{"compound": "BiPO4", "space_group": "Cmcm", "method": "PBEsol", "longest distance from P to its first shell of neighbours [Å]": 1.560}
{"compound": "Ta2AsP", "space_group": "Imm2", "system": "biaxial ε∥ = +0.5%, (001) plane", "method": "PBE", "longest distance from P to its first shell of neighbours [Å]": 2.575, "strain normal to the (001) plane [%]": -0.474}